DFT results

r2SCAN meta-GGA run on amorphous In-Ga-Zn oxide (In:Ga:Zn = 1:4:1), O atom (bonded to 3 Ga; 3.14 Å from the defect) at an O vacancy holding one H (charge +1; as H on metal; the missing O was bonded to 1 In and 2 Ga; nearest metals Ga at 1.9 Å, In at 2.5 Å, Ga at 2.9 Å, Ga at 2.9 Å and Ga at 3.3 Å) (remark: such values missed their lab check; a learned potential made the glass) finished: ¹⁷O quadrupolar coupling constant C_Q = 4.93 MHz, EFG tensor asymmetry = 0.43